## Al2Au (Fm-3m), Cl interstitial (Cl_i)
RPBE results
remark: not checked against measurements; a host atom left its site as it relaxed
formation energy relative to the most stable Cl site in the extreme Au-rich limit, where a native defect has zero formation energy: 1.14 eV
formation energy relative to the most stable Cl site in the extreme Al-rich limit, where a native defect has zero formation energy: 1.36 eV
defect formation energy relative to the lowest-energy Cl site, with chemical potentials halfway between their extremes: 0.76 eV

## TiAl2 (Cmmm), off-center substitutional Cl at the Al site, the 2d Al site, with the a axis shorter than b
DFT (PBEsol) results
remark: not checked against measurements
formation energy relative to the most stable Cl site in the extreme Al-rich limit, where a native defect has zero formation energy: 1.77 eV
formation energy relative to the most stable Cl site in the extreme Ti-rich limit, where a native defect has zero formation energy: 0.11 eV
defect formation energy relative to the lowest-energy Cl site, with chemical potentials halfway between their extremes: 0.67 eV

## W5Si3 (I4/mcm), Cl interstitial (Cl_i)
DFT (r2SCAN) results
remark: not checked against measurements; a host atom left its site as it relaxed
formation energy relative to the most stable Cl site in the extreme W-rich limit, where a native defect has zero formation energy: 3.47 eV
formation energy relative to the most stable Cl site in the extreme Si-rich limit, where a native defect has zero formation energy: 4.05 eV
defect formation energy relative to the lowest-energy Cl site, with chemical potentials halfway between their extremes: 3.69 eV

## Rh2Si (Pnma), Cl on Rh's site, the 4c Rh site whose nearest neighbor is Si at 2.47 Å
DFT (r2SCAN) results
remark: not checked against measurements
formation energy relative to the most stable Cl site in the extreme Rh-rich limit, where a native defect has zero formation energy: 2.32 eV
formation energy relative to the most stable Cl site in the extreme Si-rich limit, where a native defect has zero formation energy: 0.00 eV
defect formation energy relative to the lowest-energy Cl site, with chemical potentials halfway between their extremes: 0.22 eV